When skutterudite nickel triphosphide is calculated with r²SCAN, the total magnetic moment per atom is 0.00 μB/atom. We ran r2SCAN+rVV10 on Th2O2NCl (No. 59) and found that its total magnetic moment per atom is 0.00 μB/atom. We ran r²SCAN on CaSnP2Se6 (No. 7) and found that its total magnetic moment per atom is 0.00 μB/atom. We ran r2SCAN+rVV10 on Ti3Te4 (No. 176) and found that its total magnetic moment per atom is 0.07 μB/atom. When Cs3Sb2I7Br2 (No. 5) is calculated with r²SCAN, the total magnetic moment per atom is 0.00 μB/atom. We ran r²SCAN on ScTiNbO6 (P42nm) and found that its total magnetic moment per atom is 0.00 μB/atom. We ran r²SCAN on Nb5W (No. 123) and found that its total magnetic moment per atom is 0.00 μB/atom. We ran GGA-PBEsol on Ta2MoH2 (No. 12) and found that its total magnetic moment per atom is 0.00 μB/atom. When KMgN (No. 129) is calculated with HSE, the total magnetic moment per atom is 0.00 μB/atom. We ran r²SCAN on MoReO6 (No. 225) and found that its total magnetic moment per atom is 0.00 μB/atom. We ran r²SCAN on In2Ta3S6 (No. 38) and found that its total magnetic moment per atom is 0.00 μB/atom. We ran r2SCAN+rVV10 on ordered InSe0.5S0.5 (No. 129) and found that its total magnetic moment per atom is 0.00 μB/atom. When Cu3Be4As (Im-3m) is calculated with r²SCAN, the total magnetic moment per atom is 0.00 μB/atom. When Ba3SbCl3 (No. 221) is calculated with r2SCAN+rVV10, the total magnetic moment per atom is 0.00 μB/atom. When ThSbSe (No. 129) is calculated with r²SCAN, the total magnetic moment per atom is 0.00 μB/atom. We ran r²SCAN on K3TlF4 (No. 42) and found that its total magnetic moment per atom is 0.00 μB/atom. We ran r2SCAN+D4 on Sc2Br3Cl3 (P31m) and found that its total magnetic moment per atom is 0.00 μB/atom. When CsScS2 (No. 194) is calculated with r2SCAN+rVV10, the total magnetic moment per atom is 0.00 μB/atom. When ZrNb3 (No. 225) is calculated with r²SCAN (remark: the magnetic order is undecided), the total magnetic moment per atom is 0.00 μB/atom. When MgNi3Si7 (No. 167) is calculated with GGA-PBEsol, the total magnetic moment per atom is 0.00 μB/atom. We ran r²SCAN on LiReN2 (P63/mmc) and found that its total magnetic moment per atom is 0.00 μB/atom. We ran r²SCAN on BaAu2O2 (No. 141) and found that its total magnetic moment per atom is 0.00 μB/atom. We ran GGA-PBEsol on monoclinic MoO2 (P21/c) and found that its total magnetic moment per atom is 0.00 μB/atom. We ran r2SCAN+rVV10 on KScOF2 (No. 123) and found that its total magnetic moment per atom is 0.00 μB/atom.